{"formula": "Ag3In", "sg": "P-6m2", "xc": "PBEsol", "formation energy [eV per atom]": 0.0}
{"formula": "Ge3 Si1 Sn2", "sg": "P3m1, No. 156", "xc": "PBEsol", "formation energy [eV per atom]": 0.1}
{"formula": "SnCdO2", "sg": "Cmc21", "xc": "LDA", "remark": "doubtful: it includes the strain energy of another functional's geometry", "formation energy [eV per atom]": -1.3}
{"formula": "titanium platinum silicide TiPtSi", "sg": "F-43m, No. 216", "xc": "PBE", "remark": "doubtful: it includes the strain energy of another functional's geometry", "formation energy [eV per atom]": -0.9}
{"formula": "indium lithium oxide InLiO", "sg": "C2/m, No. 12", "xc": "PBE", "remark": "doubtful: it includes the strain energy of another functional's geometry", "formation energy [eV per atom]": -1.1}
{"formula": "ordered Hf0.75Ti0.25O2", "sg": "C222, No. 21", "xc": "r2SCAN", "remark": "doubtful: it includes the strain energy of another functional's geometry", "formation energy [eV per atom]": -3.7}
{"formula": "ordered Ga0.5Al0.5Sb", "sg": "P-4m2, No. 115", "xc": "rSCAN", "remark": "doubtful: it includes the strain energy of another functional's geometry", "formation energy [eV per atom]": -0.2}
{"formula": "scandium aluminum oxide ScAl3O6", "sg": "R3, No. 146", "xc": "PBE", "remark": "doubtful: it includes the strain energy of another functional's geometry", "formation energy [eV per atom]": -3.2}
{"formula": "barium calcium ruthenium oxide BaCaRu2O6", "sg": "I-42m, No. 121", "xc": "PBE", "formation energy [eV per atom]": -1.7}
{"formula": "NiW2 intermetallic", "sg": "Fm-3m, No. 225", "xc": "PBE", "formation energy [eV per atom]": 0.8}
{"formula": "MoNbSe4", "sg": "P-6m2", "xc": "optB88-vdW", "remark": "doubtful: it includes the strain energy of another functional's geometry", "formation energy [eV per atom]": -0.8}
{"formula": "MnFePtNi intermetallic", "sg": "P4mm, No. 99", "xc": "PBE", "remark": "doubtful: it includes the strain energy of another functional's geometry", "formation energy [eV per atom]": -0.1}
{"formula": "barium strontium zirconium oxide BaSrZr2O6", "sg": "P4/mmm, No. 123", "xc": "PBE", "formation energy [eV per atom]": -3.2}
{"formula": "ordered Mg0.5Zn0.5O", "sg": "P-3m1, No. 164", "xc": "MACE-MPA-0+D3(BJ) (machine-learned potential)", "formation energy [eV per atom]": -2.2}
{"formula": "lanthanum yttrium scandium oxide LaYSc2O6", "sg": "R32, No. 155", "xc": "PBEsol", "remark": "doubtful: it includes the strain energy of another functional's geometry", "formation energy [eV per atom]": -3.6}
{"formula": "ordered AlP0.6As0.4", "sg": "R3m, No. 160", "xc": "r2SCAN", "remark": "doubtful: it includes the strain energy of another functional's geometry", "formation energy [eV per atom]": -0.7}